DFT results

* KHgF6 (space group P-1): HSE06 computed VBM–CBM gap 2.1 eV
* hexagonal B2 In3 O12 Ta3 (space group P$\bar{6}$2m): HSE06 computed VBM–CBM gap 2.2 eV
* orthorhombic CeCmZr$_{2}$O$_{7}$ (space group Imma): HSE06 computed VBM–CBM gap 2.9 eV
* monoclinic Cd1 Cl6 Ni1 Rb1 (space group C2): HSE06 computed VBM–CBM gap 1.6 eV
* Ag3SnCl7 (space group Cm): HSE06 computed VBM–CBM gap 2.3 eV
* triclinic C$_{10}$H$_{8}$FNO$_{4}$ (space group P$\bar{1}$): r²SCAN+rVV10 computed VBM–CBM gap 1.7 eV
* monoclinic Ir1 Sn3 Sr3 (space group C2/m): r2SCAN computed VBM–CBM gap 0.0 eV
* CsCu2SbCl6 (space group R-3): HSE06 computed VBM–CBM gap 3.3 eV
* trigonal Mg2 Na14 S9 (space group P$\bar{3}$): HSE06 computed VBM–CBM gap 3.6 eV
* C13H13N3O4 (space group Pc): HSE06 computed VBM–CBM gap 2.8 eV
* monoclinic F4 Li1 Tl1 Zn1 (space group P2$_{1}$/m): HSE06 computed VBM–CBM gap 5.2 eV
* monoclinic Cu3 F7 Na1 (space group C2/c): r²SCAN+U computed VBM–CBM gap 3.0 eV
* monoclinic Bi1 C2 Cs1 O6 (space group C2/c): r2SCAN computed VBM–CBM gap 4.7 eV
* monoclinic Au1 Cd2 Hg1 O4 (space group C2/m): HSE06 computed VBM–CBM gap 0.2 eV
* orthorhombic As1 Nb1 O4 (space group Pnna): r2SCAN computed VBM–CBM gap 2.8 eV
* monoclinic Cs2 Np1 Pb2 S6 (space group C2/m): HSE06 computed VBM–CBM gap 1.4 eV